Computed values

We ran transition-state theory on PBEsol with r²SCAN+rVV10's prefactor on an isolated Ni adatom on Cu(111) (remark: the same calculation in r2SCAN+rVV10 missed its lab check on barriers; only a scale, as the barrier is under 3 kT) and found that its rate per path of hopping in the easiest direction (25 °C) is 3.1e+11 s⁻¹, its rate per path of hopping in the easiest direction (100 °C) is 4.5e+11 s⁻¹, its rate per path of hopping in the easiest direction (250 °C) is 7.1e+11 s⁻¹ and its rate per path of hopping in the easiest direction (400 °C) is 9.1e+11 s⁻¹.
When a single Cu adatom on the Ta(110) surface whose outermost layer is one-quarter Ag is calculated with transition-state theory on RPBE with r²SCAN+rVV10's prefactor (remark: not checked against measurements; the added element's arrangement is assumed), the rate per path of hopping in the easiest direction (25 °C) is 140 s⁻¹, the rate per path of hopping in the easiest direction (100 °C) is 15000 s⁻¹, the rate per path of hopping in the easiest direction (250 °C) is 3.1e+06 s⁻¹ and the rate per path of hopping in the easiest direction (400 °C) is 6e+07 s⁻¹.
When a single Co adatom on the Ru(0001) surface whose outermost layer is one-quarter Ni is calculated with transition-state theory on PBEsol with r²SCAN+rVV10's prefactor (remark: not checked against measurements; the added element's arrangement is assumed), the rate per path of hopping in the easiest direction (25 °C) is 7800 s⁻¹, the rate per path of hopping in the easiest direction (100 °C) is 410000 s⁻¹, the rate per path of hopping in the easiest direction (250 °C) is 3.8e+07 s⁻¹ and the rate per path of hopping in the easiest direction (400 °C) is 4.7e+08 s⁻¹.